A Zn atom (bonded to 4 O; 2.44 Å from the defect) at interstitial H (charge -1; as a hydroxyl; nearest metals Zn at 2.4 Å, Zn at 2.4 Å, In at 2.5 Å, Ga at 2.6 Å and In at 2.6 Å) in amorphous InGaZnO<sub>4</sub> cooled from the melt at 270 K/ps was studied in LAK on r²SCAN geometries (remark: such values missed their lab check; a learned potential made the glass; metals trap two of the electrons, and in HSE06 such forms are almost never as stable as charge +1), where its C_Q(⁶⁷Zn) equals -20.3 MHz.